Calculated properties

## monoclinic GePd2Pt2Si3 (Pm), uniaxial [001] strain of +3%
r²SCAN results
maximum first-shell Pt–neighbour separation r_max: 3.019 Å
average strain perpendicular to the loading direction: -1.010 %

## Pt3Ta2Se8 (Pbam), -3% biaxial strain in the (001) plane
PBEsol results
maximum first-shell Pt–neighbour separation r_max: 2.877 Å
ε_⊥ (normal to the (001) plane): 0.906 %

## Mn6Pt5Cu (Pmmm)
PBE results
maximum first-shell Pt–neighbour separation r_max: 3.017 Å

## Pt2SSe3 (P21/m), -1% uniaxial strain along [001]
PBE+D3(BJ) results
maximum first-shell Pt–neighbour separation r_max: 2.524 Å
average strain perpendicular to the loading direction: 0.413 %

## monoclinic PtSe4Zr (P2/c), (100) biaxial strain, ε = -1%
PBE+D3(BJ) results
maximum first-shell Pt–neighbour separation r_max: 2.606 Å
ε_⊥ (normal to the (100) plane): 0.951 %

## monoclinic CoPdPt2Si4 (Pm), (100) biaxial strain, ε = -2%
PBE results
maximum first-shell Pt–neighbour separation r_max: 2.883 Å
ε_⊥ (normal to the (100) plane): 1.915 %

## orthorhombic AlCu9IrPt (Imm2), (001) biaxial strain, ε = -1.5%
LDA results
maximum first-shell Pt–neighbour separation r_max: 2.599 Å
ε_⊥ (normal to the (001) plane): 2.335 %

## monoclinic AgCu2Pt (P2/m), (001) biaxial strain, ε = -1%
PBEsol results
maximum first-shell Pt–neighbour separation r_max: 2.748 Å
ε_⊥ (normal to the (001) plane): 0.830 %

## orthorhombic Al8CuIr2Pt (C222)
PBEsol results
maximum first-shell Pt–neighbour separation r_max: 2.617 Å

## monoclinic Cu5Pt (C2/m), uniaxial [001] strain of -0.5%
r²SCAN results
maximum first-shell Pt–neighbour separation r_max: 2.689 Å
average strain perpendicular to the loading direction: 0.209 %

## FePtNi2 (Pmma), -1.5% biaxial strain in the (100) plane
PBEsol results
maximum first-shell Pt–neighbour separation r_max: 2.651 Å
ε_⊥ (normal to the (100) plane): 1.238 %

## monoclinic Ge4NiPtRu2 (Pm), uniaxial [100] strain of +2%
PBEsol results
maximum first-shell Pt–neighbour separation r_max: 3.169 Å
average strain perpendicular to the loading direction: -0.866 %

## monoclinic Co2Ge8NiPt (C2/m), (001) biaxial strain, ε = -0.8%
r²SCAN results
maximum first-shell Pt–neighbour separation r_max: 2.593 Å
ε_⊥ (normal to the (001) plane): 0.890 %

## monoclinic Ir2NiPtSi4 (Pm), uniaxial [001] strain of +4.5%
PBE results
maximum first-shell Pt–neighbour separation r_max: 3.063 Å
average strain perpendicular to the loading direction: -1.501 %